Calculated properties

With r2SCAN, we obtain for a tantalum atom occupying a zirconium lattice site (TaZr) (site 3 of 3) in HfZr5P6 in C2/m (1 of 15 replaced) a substitution energy of 2.1 eV.